First-principles data

Q: What does r2SCAN+rVV10 give for BeGa2Te4 in I-4, #82?
A: The ΔEf is -0.4 eV per atom.

Task: estimate the r²SCAN result for Ba2Ti3TaAs4O2 in Cmmm, #65.
Answer: ΔEf -1.7 eV per atom

Task: estimate the r2SCAN+rVV10 result for Bi2ZnTiMoO9 in C2, #5.
Answer: ΔEf -2.1 eV per atom

Q: What does HSE06 give for Rb2CaSiO4 in I-4, #82?
A: The ΔEf is -2.5 eV per atom.

Q: What does r²SCAN give for LuCo4B4 in P4_2/n, #86?
A: The ΔEf is -0.4 eV per atom.

Task: estimate the r2SCAN+rVV10 result for BeTe in P6_3mc, #186.
Answer: ΔEf -0.5 eV per atom

Task: estimate the r2SCAN+rVV10 result for Na2Sr3NdCuZn4Si5 in R3m, #160.
Answer: ΔEf -0.4 eV per atom

In the lab, NbSi2 (hexagonal, P6222) shows a formation enthalpy of -138.1 kJ/mol (298 K).
Q: What does r²SCAN give for C11b NbSi2 in I4/mmm?
A: The ΔEf is -0.4 eV per atom.

Q: What does r2SCAN+D4 give for PtSe4 in P2_1/c, #14?
A: The ΔEf is -0.2 eV per atom.

Task: estimate the r²SCAN result for Mn5O8 in C2/m.
Answer: ΔEf -2.1 eV per atom

Task: estimate the r2SCAN+rVV10 result for CdGe3S4 in R-3m, #166.
Answer: ΔEf -0.3 eV per atom

Q: What does r2SCAN+rVV10 give for BiMnSbSe2S2 in P2_1, #4?
A: The ΔEf is -0.5 eV per atom.

Task: estimate the r2SCAN+rVV10 result for Ba2In2Te3 in R-3m, #166.
Answer: ΔEf -1.3 eV per atom

Task: estimate the r2SCAN+rVV10 result for InSnS2Cl in Pnma, #62.
Answer: ΔEf -0.8 eV per atom

Q: What does r2SCAN+rVV10 give for MgBe2S3 in Cmc2_1, #36?
A: The ΔEf is -1.3 eV per atom.

Q: What does r2SCAN+rVV10 give for Ag2In2Te3Se in P-4, #81 (spin-restricted)?
A: The ΔEf is -0.4 eV per atom.